At the r²SCAN+rVV10 level, wurtzite Al₀.₇₅Sc₀.₂₅N with 4.17% Be on the cation sublattice and 4.17% O on the anion sublattice (stress-free, one quasi-random Al34Sc12Be2N46O2 cell) shows an effective coordination number of Al of 4.0, a mean bond length of Al of 1.895 Å, an effective coordination number of Sc of 4.0, a mean bond length of Sc of 2.073 Å, an effective coordination number of Be of 3.0 and a mean bond length of Be of 1.712 Å.
According to rev-vdW-DF2, the reaction SiCl2I2* → SiClI2* + Cl* on Si-terminated CoSi2(111) (remark: not checked against measurements) has a reaction energy (each species adsorbed separately) of -0.97 eV.
According to optB88-vdW//rev-vdW-DF2, the reaction Ta(C2H5)I4* → Ta(C2H4)I4* + H* on Al-terminated Al3Ta(110) (remark: this method puts whole depositions too far uphill) has a reaction energy (each species adsorbed separately) of 0.50 eV.
According to rev-vdW-DF2//r²SCAN+rVV10, bis(ethylcyclopentadienyl)ruthenium adsorbed on a full inhibitor layer of acetylacetone (enol) (bound by Hacac → C5H7O2* + ½ H2; 2.7 per nm²) on bare Cu(111) (1.48 nm² cell) (remark: not checked against measurements) has a molecular adsorption energy (negative if bound) of -0.61 eV.
At the HSE06 (relaxed in HSE06) level, one added water molecule (whole or as two hydroxyls) in amorphous In-Zn oxide (In:Zn = 5:1) (at a site beside a void where it rests at charge 0 as two hydroxyls, with O bonded to In at 2.12 Å, In at 2.12 Å, In at 2.19 Å, and O bonded to Zn at 2.13 Å, Zn at 2.15 Å, In at 2.16 Å) (remark: a learned potential made the glass; not checked against measurements, and a related check on crystals missed; one site in one model) shows an energy as two hydroxyls less that as the whole molecule of -0.50 eV.
At the r2SCAN level, a nitrogen interstitial in β-gallium oxide (charge +2, C1 symmetry, local vibrational mode: the 2nd highest of 2) shows a share of the mode's kinetic energy (on the defect's N) of 0.65, a share of the mode's kinetic energy (on an O 1.39 Å from the defect's N) of 0.21 and a share of the mode's kinetic energy (on an O 1.30 Å from the defect's N) of 0.09.
According to RPBE//rev-vdW-DF2, N₂H₄ adsorbed on the Ni (111) facet (remark: the same calculation in rev-vdW-DF2 missed its lab check) has an adsorption energy (negative if bound) of -0.39 eV and a formation energy (against NH3(g) and H2(g)) of 1.62 eV.
At the RPBE-D3//r²SCAN+rVV10 level, hydroxylated monoclinic ZrO₂(1̄11) (4.5 bridging OH per nm²) with adsorbed SiH₂Cl₂ (coverage 0.75 per nm², intact) (remark: not checked against measurements; at best metastable, as a reacted form is lower in r2SCAN+rVV10; a bond of the surface opens) shows an adsorption energy (negative if bound) of -1.36 eV.
At the ωB97M-V//r²SCAN+rVV10 level, the reaction O-Hf(NEtMe)(OH)2* + H2O → O-Hf(OH)3* + HNEtMe (co-reactant's ligand exchange; following O-H* + Hf(NEtMe)4 → O-Hf(NEtMe)3* + HNEtMe and then O-Hf(NEtMe)3* + H2O → O-Hf(NEtMe)2(OH)* + HNEtMe and then O-Hf(NEtMe)2(OH)* + H2O → O-Hf(NEtMe)(OH)2* + HNEtMe; the grafted Hf is bonded to one O and one OH of the surface) on α-cristobalite SiO2(101) with 4.9 single silanols per nm² (1.63 nm² cell) (remark: r2SCAN+rVV10 missed its lab check on barriers) shows an activation barrier (from the adsorbed state) of 0.23 eV, a transition-state energy (relative to the separated reactants) of -0.49 eV, a reverse barrier (from the adsorbed products) of 1.19 eV and an overall barrier (largest rise from any state to a later one, desorption included) of 1.12 eV.
According to PW6B95-D3(BJ)//ωB97X-D3(BJ), the reactant complex of the gas-phase ligand exchange SiHCl3 + Al(N(CH3)2)3 → SiHCl2N(CH3)2 + Al(N(CH3)2)2Cl (singlet) (remark: not checked against measurements) has an enthalpy at 298 K relative to the separated reactants of -37.0 kJ/mol.
At the CCSD(T)//PBE0-D3(BJ) level, the gas-phase reaction Pt(CH3)2(CO)2 → Pt(CH3)2(CO) + CO (remark: not checked against measurements) shows a reaction enthalpy at 298 K of 132.8 kJ/mol.
At the r²SCAN-D4//PBE0-D3(BJ) level, the gas-phase reaction Te(iPr)2 → Te(iPr) + iPr shows a bond dissociation enthalpy at 298 K of 182.7 kJ/mol.
At the r2SCAN level, an In atom (bonded to 6 O; 3.76 Å from the defect) at interstitial H (charge +1; as a hydroxyl; nearest metals Ga at 2.4 Å, Ga at 2.5 Å, Zn at 2.7 Å, Ga at 3.0 Å and Ga at 3.1 Å) in InGaZnO₄ (amorphous) (remark: not checked against measurements; a learned potential made the glass; without the cell's charged background, about 0.2 eV higher per unit of positive charge; with the core hole its sign may differ) shows an initial-state In 1s binding-energy shift (relative to its element's mean in the defect-free film) of -0.04 eV and an initial-state In 1s binding-energy shift (relative to the same atom without the defect) of -0.10 eV.
According to optB88-vdW//r²SCAN+rVV10, (benzene)(1,3-cyclohexadiene)ruthenium adsorbed on a full inhibitor layer of aniline (bound by aniline → C6H6N* + ½ H2; 1.9 per nm²) on clean Ru(0001) surface (1.57 nm² cell) (remark: not checked against measurements) has a molecular adsorption energy (negative if bound) of -1.10 eV.
At the ωB97M-V//ωB97X-D3(BJ) level, the gas-phase dissociation SiMe(SiH3)⁺ → SiMe + SiH3⁺ (remark: not checked against measurements) shows a dissociation energy at 0 K of 2.94 eV.
According to r2SCAN, fluorine substituting for oxygen in amorphous indium gallium oxide with In:Ga = 2:1 (at an O site originally bonded to Ga at 1.87 Å, Ga at 1.89 Å, In at 2.41 Å, In at 2.47 Å, Fermi level at the conduction band minimum, against ½F2 and ½O2) (remark: a learned potential made the glass; not checked against measurements; one site in one model; in a larger cell the conduction band may take its electrons) has a formation energy (charge -1) of 1.00 eV.
At the r2SCAN level, Rh-site P at the (111) ISF in rhodium (Rh) in Fm3̄m (remark: this method missed its lab check; a lower structure may be missing) shows a change in the fault energy per 1% of sites (estimated for a dilute random solution) of -10.3 mJ/m².
According to CCSD(T)//ωB97X-D3(BJ), the loss of SH from Te(SH)₂ to give Te(SH) in the gas phase (remark: not checked against measurements) has a bond dissociation energy at 0 K of 2.14 eV.
According to HSE06, a-Al₂O₃/a-InGaZnO₄ interface with a nearby oxygen vacancy (6.6 Å into the amorphous InGaZnO4 from interface 2, at a site bonded to 2 Ga + 1 In + 1 Zn, Fermi level at the VBM of amorphous InGaZnO4, against O2 molecules) (remark: one site in one model; includes a wider rearrangement of the stack; not converged with the cell's size; not checked against measurements) has a formation energy (charge +1) of 0.71 eV and a formation energy (charge 0) of 2.96 eV.
According to HSE06 on r²SCAN geometries, an extra Co atom in amorphous SiOCN with 11% H (mean over cells' lowest sites) (remark: not checked against measurements; the glass is a bond-switching model; this method may prefer other sites) has a transition level above valence band (0/-1) of 3.90 eV.
According to r²SCAN+rVV10//rev-vdW-DF2, Ti(N(CH3)2)Cp adsorbed on Al-terminated γ-TiAl(110) (remark: the same calculation in rev-vdW-DF2 missed its lab check; the energy of spin polarization is rev-vdW-DF2's; the slab's lower magnetic state isn't used) has a formation energy (against Ti(s), CH4(g), NH3(g) and H2(g)) of 5.30 eV.
At the r2SCAN level, a hydrogen interstitial paired with a nitrogen self-interstitial in wurtzite aluminum nitride (charge -2) (remark: such values missed their lab check, which had only other elements) shows an initial-state Al 2p binding-energy shift from the perfect crystal (one atom 1.3 Å from the defect's centre) of -1.60 eV, an initial-state Al 2p binding-energy shift from the perfect crystal (one atom 2.0 Å from the defect's centre) of -1.61 eV, an initial-state Al 2p binding-energy shift from the perfect crystal (one atom 2.5 Å from the defect's centre, the lower in value of 2 sorts there) of -1.27 eV, an initial-state Al 2p binding-energy shift from the perfect crystal (one atom 2.5 Å from the defect's centre, the higher in value of 2 sorts there) of -1.19 eV, an initial-state Al 2p binding-energy shift from the perfect crystal (one atom 2.7 Å from the defect's centre) of -0.61 eV and an initial-state Al 2p binding-energy shift from the perfect crystal (one atom 2.8 Å from the defect's centre) of -0.75 eV.
According to RPBE ΔSCF on r²SCAN+rVV10 geometries, a Si atom (in Cl2Si; bonded to 2 Cl, and to O and Ir of the surface) of reacted SiHCl3 (split into Cl2Si (on Ir and O), H (on O) and Cl (on Ir)) on O-covered Ir(111) (0.25 ML, fcc sites, 2×2) (coverage 0.98 per nm²) (remark: its lab check passed, but had no case like this; other products may be lower) has a core-level Si 2p3/2 binding energy (from the Fermi level, calibrated to one measured line) of 101.34 eV.
According to PBEsol, Hf₀.₅Zr₀.₅O₂ (polar orthorhombic, Pca2_1) co-doped with Gd on 12.5% and Ge on 6.25% of cation sites, with charge-compensating vacancies on 3.12% of the O sublattice (stress-free, one quasi-random Hf13Zr13Gd4Ge2O62 cell) (remark: not checked against measurements) has a mean optical permittivity of 5.13.